Within r²SCAN, W3B4 in No. 71 is found to have a theoretical E_gap of 0.00 eV. Within HSE06, GaHf2(CN2)N3 in No. 187 is found to have a theoretical E_gap of 3.16 eV. Within r²SCAN, BeGaNS in No. 160 is found to have a magnetic moment of 0.00 μB/atom. Cs2TlP7 in No. 9 was studied in r2SCAN+rVV10, where its B0 equals 12 GPa.